First-principles data

tetragonal SrMnAsF [P4/nmm]
functional: HSE06 hybrid DFT
calculated band gap: 1.86 eV

monoclinic LuZnGaO₄ [P2/m]
functional: r2SCAN meta-GGA
calculated band gap: 2.62 eV

tetragonal Au₂Pb₃Bi [P4̄m2]
functional: r2SCAN meta-GGA
calculated band gap: 0.00 eV

cubic caesium auride [Pm3̄m]
functional: DD-RSH-CAM with spin-orbit coupling
calculated band gap: 1.14 eV
observed: optical gap = 2.6 eV (CsCl type, 298 K)

Lu4S5 [I4/m]
functional: DFT (PBEsol)
calculated band gap: 0.00 eV

hexagonal LiBa(CO₃)F [P6̄]
functional: HSE06 hybrid DFT
calculated band gap: 6.26 eV

hexagonal InAlSiO₄ [P6₃]
functional: HSE06 hybrid DFT
calculated band gap: 4.36 eV

orthorhombic CsCuSe [Cmcm]
functional: HSE06 hybrid DFT
calculated band gap: 2.60 eV